DFT results

## SnSTe (space group P3m1)
LDA (VWN) results
density of electronic states g(E) within roughly 0.2 eV on either side of the Fermi level: 0.336 states/eV per atom
⟨v<sub>F</sub>⟩: 3.748 10⁵ m/s

## fluorite-type iron disilicide
PBEsol+SOC results
density of electronic states g(E) within roughly 0.2 eV on either side of the Fermi level: 0.864 states/eV per atom

## Ta<sub>7</sub>Ir (space group Im-3m)
MS-B86bl results
density of electronic states g(E) within roughly 0.2 eV on either side of the Fermi level: 0.886 states/eV per atom

## Mn<sub>2</sub>CoIn (space group F-43m)
DFT-LDA results
remark: doubtful
density of electronic states g(E) within roughly 0.2 eV on either side of the Fermi level: 0.521 states/eV per atom
⟨v<sub>F</sub>⟩: 1.738 10⁵ m/s
spin polarization around the Fermi energy: 28.36 %
highest spin moment of any atom: 2.886 μB

## Ni<sub>7</sub>Cu<sub>2</sub> (space group C2/m)
HSE results
remark: doubtful: the cell isn't fully relaxed
density of electronic states g(E) within roughly 0.2 eV on either side of the Fermi level: 0.277 states/eV per atom
spin polarization around the Fermi energy: -21.47 %
highest spin moment of any atom: 0.986 μB

## TaCoRh<sub>6</sub> (space group P4/mmm)
mBEEF results
density of electronic states g(E) within roughly 0.2 eV on either side of the Fermi level: 0.854 states/eV per atom
spin polarization around the Fermi energy: -26.89 %
highest spin moment of any atom: 2.273 μB

## Cr<sub>6</sub>WSi (space group Pm-3)
HSE results
density of electronic states g(E) within roughly 0.2 eV on either side of the Fermi level: 0.402 states/eV per atom
Hill shear modulus: 112.1 GPa
Hill-averaged Young's modulus: 296.9 GPa
single-crystal elastic constant C11: 541.0 GPa
single-crystal elastic constant C12: 151.4 GPa
single-crystal elastic constant C44: 76.12 GPa

## strontium superoxide (SrO<sub>4</sub>) (space group P2/m)
GGA-PBEsol results
remark: doubtful: a missing or small moment may come from starting with too little spin, or none
density of electronic states g(E) within roughly 0.2 eV on either side of the Fermi level: 1.172 states/eV per atom